Calculated properties

When a Zn atom (with a share of the trapped electrons; neighbours O at 1.88, 2.14 and 2.14 Å; nearest metal In at 2.60 Å; 3.89 Å from the defect) at an O vacancy holding one H (charge -1; as H on metal; the missing O was bonded to 1 In and 2 Ga; nearest metals Ga at 1.6 Å, In at 2.3 Å, Ga at 2.6 Å, Zn at 3.5 Å and Ga at 3.5 Å) in low-density a-InGaZnO₄ (ρ = 5.53 g/cm³) is calculated with r²SCAN (remark: a learned potential made the glass; metals trap two of the electrons, and in HSE06 such forms are almost never as stable as charge +1; includes a lasting rearrangement of the glass), the gain of s electrons in the atom's sphere (relative to the same atom without the defect) is 0.08.